monoclinic CsScH2P2O8 (P21/c) | PBEsol | ε(0) 8.6
RbTiPO5 (Pna21), at 10 GPa | PBEsol | ε(0) 17.2; vs lab value: RbTiPO5 (orthorhombic, Pna21) at ambient pressure: static permittivity 13 (single crystal, effective value)
trigonal ScBN2 (P3m1) | PBEsol | ε(0) 35.9
rhombohedral HfTiNi2Si2 (R3m) | PBEsol (remark: doubtful) | ε(0) 26.1
cubic spinel Ge2SiN4, -2.25% biaxial strain in the (001) plane | PBEsol | ε(0) 15.2
MgCdZn2Se2S2 (Cm) | r2SCAN | ε(0) 8.6
trigonal KCdInCl6 (P312) | PBEsol | ε(0) 6.7
monoclinic lanthanum monosilicate (La2SiO5) (C2/c), +1.5% biaxial strain in the (001) plane | PBEsol | ε(0) 13.2
Na2UO4 (Pbam), +1.5% shear strain between [100] and [010] | r2SCAN | ε(0) 10.3
tetragonal MgCd4STe4 (I-4m2) | PBEsol (remark: doubtful) | ε(0) 10.9
tetragonal FeC4N6 (P42/mnm) | PBEsol (remark: doubtful) | ε(0) 5.4
ScAgSe2 (P3m1) | PBEsol | ε(0) 20.4
K2UO4 (I4/mmm), +3% biaxial strain in the (100) plane, other dimensions held | PBEsol | ε(0) 15.5
trigonal CdSb2O6 (P-31m) | PBEsol | ε(0) 10.8
rhombohedral NaInSe2 (R-3m) | PBEsol (remark: doubtful) | ε(0) 17.1
cubic LiTiCoSn (F-43m) | PBEsol | ε(0) 38.6